DFT results

CuSnAsS₄ (Imma), electrons
functional: r2SCAN+SOC
remark: The undoped crystal's own electrons and holes change the coefficient by 10 μV/K or more up to 10¹⁹ per cm³ at 600 K and up to 10²⁰ at 900 K, and the second set's often at heavier doping and lower temperature too. Those values hang on the gap, and on giving electrons and holes the same relaxation time. r2SCAN usually makes a gap too narrow. HSE06 gives these bands a gap of 0.66 eV
Seebeck coefficient at 900 K (doping 1e+18 per cm³): -94 μV/K
Seebeck coefficient at 900 K (doping 1e+19 per cm³): -125 μV/K
Seebeck coefficient at 900 K (doping 1e+20 per cm³): -196 μV/K
Seebeck coefficient at 900 K (doping 1e+21 per cm³): -65 μV/K

Ca₂Mg₂As₂O (I4/mmm)
functional: HSE06+SOC
undoped Seebeck coefficient (900 K): -465 μV/K